First-principles data

CuMg4As3 [P-6m2, No. 187] was studied in DFT (PBEsol), where its lattice constant a equals 4.383 Å, its lattice constant c equals 10.12 Å, its density equals 3.804 g/cm³, its mean distance to the nearest neighbour equals 2.643 Å, its shortest distance from As to its first shell of neighbours equals 2.530 Å and its longest distance from As to its first shell of neighbours equals 2.662 Å. Pt5B4 [P63/mmc, No. 194] (using the Rh5B4 cell parameters) was studied in DFT (PBE), where its density of states within about 0.4 eV of the Fermi level equals 0.380 states/eV per atom. ordered In0.5Al0.5GaO3 [Cm, No. 8] (uniaxial strain ε = +3.6% along [100]) was studied in DFT (r2SCAN), where its lattice constant a equals 11.85 Å, its lattice constant b equals 3.045 Å, its lattice constant c equals 6.225 Å, its density equals 5.804 g/cm³, its mean distance to the nearest neighbour equals 1.889 Å and its shortest distance from In to its first shell of neighbours equals 1.995 Å. Within MACE-MPA-0 (machine-learned potential), Pd2Ni2GeSi3 [Pm] is found to have a volume of 13.8 Å³ per atom. Within PBE+U, RbMnTlF6 [Imma] is found to have a lattice constant a of 7.760 Å, a lattice constant b of 8.182 Å and a lattice constant c of 11.31 Å. Within DFT (PBE), La2RuAlO6 [R-3] (-1.5% uniaxial strain along [0001], other dimensions held) is found to have a density of states within about 0.2 eV of the Fermi level of 0.462 states/eV per atom, a spin polarisation near the Fermi level of -92.91 %, a largest spin moment on one atom of 0.735 μB, an energy relative to the unstrained cell of 2.376 meV/atom and a uniaxial stress, positive in tension of -3.949 GPa. Cs2PbHgBr6 [P4/mmm] (at 1.5 GPa) was studied in PET-OMat-S (machine-learned potential), where its volume equals 37.5 Å³ per atom. LaVS4 [P2/m, No. 10] (using the LaVSe4 cell parameters) was studied in rVV10, where its density of states within about 0.2 eV of the Fermi level equals 0.611 states/eV per atom, its spin polarisation near the Fermi level equals 90.20 % and its largest spin moment on one atom equals 1.574 μB. Ho2O2Te [P-3m1] was studied in DFT (PBEsol), where its net magnetic moment equals 1.53 μB per atom. Within PET-MAD-S 1.6+D3(BJ) (machine-learned potential), GaAl3As3Bi [R3m] is found to have an elastic constant C44 of 31.39 GPa, a Poisson's ratio (Hill average) of 0.265, a longitudinal speed of sound in a polycrystal of 4.666 km/s, a transverse speed of sound in a polycrystal of 2.640 km/s and an elastic Debye temperature of 300.4 K. anticotunnite disodium sulfide was studied in PBE0, where its calculated smallest direct gap equals 3.836 eV. Within PET-OMat-S (machine-learned potential), ordered GaP0.5Sb0.5 [P3m1, No. 156] (using the In2PSb cell parameters) (remark: without LO-TO splitting) is found to have a highest zone-center phonon frequency of 249 cm⁻¹. tungstic oxide (WO3) [Pm-3m, No. 221] (biaxially strained by +0.75% in the (110) plane) was studied in DFT (PBE) (remark: doubtful), where its hole mass (harmonic mean over directions) equals 1.898 m_e. Within PW91, titanium disilicide (TiSi2) [I4/mmm, No. 139] is found to have a density of states within about 0.2 eV of the Fermi level of 0.765 states/eV per atom and a mean Fermi velocity of 4.352 10⁵ m/s. Within DFT (PBEsol), Sn4C3Ge [P-4m2, No. 115] is found to have a calculated band gap of 0.00 eV. Within PET-MAD-S 1.6 (machine-learned potential), ordered Ge0.25Si0.75O2 [Cmmm, No. 65] ((001) in-plane biaxial strain of +3%, no out-of-plane cell relaxation) is found to have an energy relative to the unstrained cell of 23.14 meV/atom and a mean in-plane stress, positive in tension of 13.73 GPa. Gd2Fe17C [C2/m, No. 12] was studied in PBE+U, where its formation energy equals -0.03 eV per atom. InCu7O4 [C2/m, No. 12] was studied in revTPSS, where its calculated smallest direct gap equals 0.530 eV. Within DFT (PBEsol), CsGaF4 [I-4m2, No. 119] (remark: without LO-TO splitting) is found to have a highest zone-center phonon frequency of 594 cm⁻¹. Within DFT (r2SCAN), Sn2Si3 [R-3m] is found to have a density of states within about 0.2 eV of the Fermi level of 0.102 states/eV per atom. Within DFT (r2SCAN), a sheet of TiSnS4 (using the ZrSnS4 cell parameters) is found to have an electron affinity of 6.38 eV. Within rSCAN, hcp ruthenium metal (at 4 GPa) is found to have a calculated band gap of 0.00 eV. In the lab, Ru (hexagonal, P63/mmc) at ambient pressure shows a band gap of 0 eV (a metal, no gap). TlAuAs2 [P4/mmm] was studied in PET-MAD-S 1.6 (machine-learned potential), where its formation energy equals 0.24 eV per atom. Within DFT (PBEsol), YScIn2N4 [Pmmm, No. 47] (+3% uniaxial deformation along [001], cell otherwise fixed) is found to have a lowest optical phonon at the zone centre (negative if imaginary) of 74.96 cm⁻¹.